{"compound": "the gas-phase dissociative electron attachment e⁻ + Ge(allyl)Me3 → GeMe3 + allyl⁻", "method": "B2GP-PLYP-D3(BJ)//ωB97X-D3(BJ)", "remark": "not checked against measurements", "thermochemical threshold energy at 0 K [eV]": 2.36}
{"compound": "the gas-phase ion-pair formation e⁻ + RuFCl3 → RuCl3⁺ + F⁻ + e⁻", "method": "B2GP-PLYP-D3(BJ)//ωB97X-D3(BJ)", "remark": "not checked against measurements; a ground state's spin is unsure", "thermochemical threshold energy at 0 K [eV]": 9.23}
{"compound": "e + TaH2F2 → F + TaH2F+ + 2e (dissociative ionization, gas phase)", "method": "ωB97M-V//ωB97X-D3(BJ)", "remark": "not checked against measurements", "thermochemical threshold energy at 0 K [eV]": 14.56}
{"compound": "gas-phase dissociative ionization e⁻ + 4-MeC6H4NH2 → C6H6N (SMILES Nc1cc[c]cc1) + CH3⁺ + 2 e⁻", "system": "parent molecule: 4-methylaniline", "method": "r²SCAN-D4//ωB97X-D3(BJ)", "thermochemical threshold energy at 0 K [eV]": 14.21}